formula; system; method; remark; result
As dangling bond (backed by one As, one Ga and one In) with added OH near the interface of Al2O3 on As-terminated In0.5Ga0.5As(001); 1.3 Å into In0.5Ga0.5As from its As-terminated (001) underside, which forms interface 2 with Al2O3; r2SCAN; "one site in one model; the passivant doesn't stay bonded at the defect; the defect moves or rebonds away from this site; its depth differs with its charge; this method missed its lab check"; "O-H bond length (charge state -2) 0.975 Å; harmonic O-H stretch wavenumber (charge state -2) 3455 cm-1; anharmonic O-H stretch wavenumber (charge state -2) 3161 cm-1; harmonic O-D stretch wavenumber (charge state -2) 2515 cm-1; anharmonic O-D stretch wavenumber (charge state -2) 2361 cm-1"
SiO2 on pseudomorphic Si0.5Ge0.5(001) with the in-plane lattice constant of Si; Si dangling bond (backed by two Si and one Ge, a centre of the Pb family) with added OH near the interface, 0.9 Å deep in Si0.5Ge0.5, measured from interface 1; r2SCAN; "one site in one model; this method missed its lab check"; "O-H bond length (charge state 0) 0.962 Å; harmonic O-H stretch wavenumber (charge state 0) 3808 cm-1; anharmonic O-H stretch wavenumber (charge state 0) 3636 cm-1; harmonic O-D stretch wavenumber (charge state 0) 2772 cm-1; anharmonic O-D stretch wavenumber (charge state 0) 2681 cm-1"
O vacancy plus H close to the interface between SiO2 and a polar face of GaN; Ga-face (0001) GaN/a-SiO2 interface 1, 2.5 Å into the SiO2; r2SCAN; "one site in one model; the passivant doesn't stay bonded at the defect; this method missed its lab check"; "O-H bond length (charge state +1) 0.976 Å; harmonic O-H stretch wavenumber (charge state +1) 3522 cm-1; anharmonic O-H stretch wavenumber (charge state +1) 3295 cm-1; harmonic O-D stretch wavenumber (charge state +1) 2564 cm-1; anharmonic O-D stretch wavenumber (charge state +1) 2443 cm-1"
C on O's site with added H near the interface of amorphous Al2O3 on amorphous In3GaZn2O8; 5.3 Å into the amorphous In3GaZn2O8 from interface 1; r2SCAN; "one site in one model; the passivant doesn't stay bonded at the defect; its depth differs with its charge; this method missed its lab check"; "O-H bond length (charge state +7) 0.992 Å; harmonic O-H stretch wavenumber (charge state +7) 3175 cm-1; anharmonic O-H stretch wavenumber (charge state +7) 2818 cm-1; harmonic O-D stretch wavenumber (charge state +7) 2311 cm-1; anharmonic O-D stretch wavenumber (charge state +7) 2126 cm-1"
Al on Zn's site with added H near the interface of amorphous Al2O3 on ZnO(11-20); 2.3 Å deep in ZnO, measured from interface 1; r2SCAN; "one site in one model; this method missed its lab check"; "O-H bond length (charge state +2) 0.972 Å; harmonic O-H stretch wavenumber (charge state +2) 3585 cm-1; anharmonic O-H stretch wavenumber (charge state +2) 3362 cm-1; harmonic O-D stretch wavenumber (charge state +2) 2610 cm-1; anharmonic O-D stretch wavenumber (charge state +2) 2491 cm-1"
near-interface W_Zn plus H in an a-Al2O3/a-InGaZn4O7 stack; in the amorphous InGaZn4O7, 2.7 Å away from interface 1; r2SCAN; "one site in one model; this method missed its lab check"; "O-H bond length (charge state +5) 1.004 Å; harmonic O-H stretch wavenumber (charge state +5) 2897 cm-1; anharmonic O-H stretch wavenumber (charge state +5) 2457 cm-1; harmonic O-D stretch wavenumber (charge state +5) 2109 cm-1; anharmonic O-D stretch wavenumber (charge state +5) 1876 cm-1"
N on O's site with added H near the interface of amorphous SiO2 on amorphous InGaZnO4 (model 2); 6.4 Å into the amorphous InGaZnO4 from interface 1; r2SCAN; "one site in one model; its depth differs with its charge; this method missed its lab check"; "O-H bond length (charge state +5) 1.031 Å; harmonic O-H stretch wavenumber (charge state +5) 2443 cm-1; harmonic O-D stretch wavenumber (charge state +5) 1779 cm-1; anharmonic O-D stretch wavenumber (charge state +5) 1373 cm-1"